1. InPd3 (Pm-3m, No. 221), r2SCAN structure: LAK ρ₀λ product (constant mean free path approximation) 10.4 ×10⁻¹⁶ Ω m²
2. SrAuCd (Pnma), r2SCAN structure, axes b < a < c: r²SCAN with spin–orbit coupling product of bulk resistivity and electron mean free path for current along a, with constant mean free path 23.4 ×10⁻¹⁶ Ω m², b-axis ρ₀λ figure of merit in the constant-mean-free-path approximation 15.3 ×10⁻¹⁶ Ω m², resistivity–mean free path product for transport along c, constant-λ approximation 26.1 ×10⁻¹⁶ Ω m², ρλ (constant λ, from direction-averaged σ) 20.5 ×10⁻¹⁶ Ω m²
3. NiWP (P-62m, No. 189), r2SCAN structure: r²SCAN product of bulk resistivity and electron mean free path for current along a, with constant mean free path 15.4 ×10⁻¹⁶ Ω m², resistivity–mean free path product for transport along c, constant-λ approximation 16.1 ×10⁻¹⁶ Ω m², ρλ (constant λ, from direction-averaged σ) 15.6 ×10⁻¹⁶ Ω m²
4. In9Ni2K (P6/mmm, No. 191), r2SCAN structure: PBEsol product of bulk resistivity and electron mean free path for current along a, with constant mean free path 26.1 ×10⁻¹⁶ Ω m², resistivity–mean free path product for transport along c, constant-λ approximation 17.0 ×10⁻¹⁶ Ω m², ρλ (constant λ, from direction-averaged σ) 22.1 ×10⁻¹⁶ Ω m²
5. CaPtSb (Pnma), r2SCAN structure, axes b < a < c: r²SCAN product of bulk resistivity and electron mean free path for current along a, with constant mean free path 27.1 ×10⁻¹⁶ Ω m², b-axis ρ₀λ figure of merit in the constant-mean-free-path approximation 12.6 ×10⁻¹⁶ Ω m², resistivity–mean free path product for transport along c, constant-λ approximation 24.8 ×10⁻¹⁶ Ω m², ρλ (constant λ, from direction-averaged σ) 19.1 ×10⁻¹⁶ Ω m²
6. Mg2Ir5ZnB2 (P4/mbm), r2SCAN structure: LAK product of bulk resistivity and electron mean free path for current along a, with constant mean free path 19.9 ×10⁻¹⁶ Ω m², resistivity–mean free path product for transport along c, constant-λ approximation 7.16 ×10⁻¹⁶ Ω m², ρλ (constant λ, from direction-averaged σ) 12.5 ×10⁻¹⁶ Ω m²
7. TiP-type hafnium phosphide, r2SCAN structure: r²SCAN with spin–orbit coupling product of bulk resistivity and electron mean free path for current along a, with constant mean free path 25.4 ×10⁻¹⁶ Ω m², resistivity–mean free path product for transport along c, constant-λ approximation 41.4 ×10⁻¹⁶ Ω m², ρλ (constant λ, from direction-averaged σ) 29.2 ×10⁻¹⁶ Ω m²
8. Heusler Ga2RhLi: HSE06 (remark: not checked against measurements) ρ₀λ product (constant mean free path approximation) 8.21 ×10⁻¹⁶ Ω m²
9. cubic tin monophosphide: r²SCAN with spin–orbit coupling (remark: not checked against measurements) ρ₀λ product (constant mean free path approximation) 9.18 ×10⁻¹⁶ Ω m²
10. Cu (Fm-3m): LAK (remark: not checked against measurements) ρ₀λ product (constant mean free path approximation) 6.59 ×10⁻¹⁶ Ω m²
11. petříčekite (copper diselenide), r2SCAN structure, axes c < a < b: r²SCAN with spin–orbit coupling product of bulk resistivity and electron mean free path for current along a, with constant mean free path 11.6 ×10⁻¹⁶ Ω m², b-axis ρ₀λ figure of merit in the constant-mean-free-path approximation 16.1 ×10⁻¹⁶ Ω m², resistivity–mean free path product for transport along c, constant-λ approximation 14.5 ×10⁻¹⁶ Ω m², ρλ (constant λ, from direction-averaged σ) 13.8 ×10⁻¹⁶ Ω m²
12. SrPdTl2 (Cmcm), r2SCAN structure, axes a < c < b: PBEsol product of bulk resistivity and electron mean free path for current along a, with constant mean free path 13.2 ×10⁻¹⁶ Ω m², b-axis ρ₀λ figure of merit in the constant-mean-free-path approximation 17.7 ×10⁻¹⁶ Ω m², resistivity–mean free path product for transport along c, constant-λ approximation 16.8 ×10⁻¹⁶ Ω m², ρλ (constant λ, from direction-averaged σ) 15.7 ×10⁻¹⁶ Ω m²
13. PbPdCa (P-62m, No. 189), r2SCAN structure: r²SCAN product of bulk resistivity and electron mean free path for current along a, with constant mean free path 22.3 ×10⁻¹⁶ Ω m², resistivity–mean free path product for transport along c, constant-λ approximation 17.9 ×10⁻¹⁶ Ω m², ρλ (constant λ, from direction-averaged σ) 20.6 ×10⁻¹⁶ Ω m²
14. Be2Nb3 (P4/mbm, No. 127): r²SCAN with spin–orbit coupling (remark: not checked against measurements) product of bulk resistivity and electron mean free path for current along a, with constant mean free path 10.9 ×10⁻¹⁶ Ω m², resistivity–mean free path product for transport along c, constant-λ approximation 7.55 ×10⁻¹⁶ Ω m², directionally averaged resistivity–mean free path product, constant-λ approximation 9.50 ×10⁻¹⁶ Ω m²
15. CsCl-type RhMg (Pm-3m, No. 221), r2SCAN structure: r²SCAN with spin–orbit coupling ρ₀λ product (constant mean free path approximation) 7.77 ×10⁻¹⁶ Ω m²
16. HfNi3 (P63/mmc), r2SCAN structure: PBEsol product of bulk resistivity and electron mean free path for current along a, with constant mean free path 49.1 ×10⁻¹⁶ Ω m², resistivity–mean free path product for transport along c, constant-λ approximation 18.3 ×10⁻¹⁶ Ω m², ρλ (constant λ, from direction-averaged σ) 31.5 ×10⁻¹⁶ Ω m²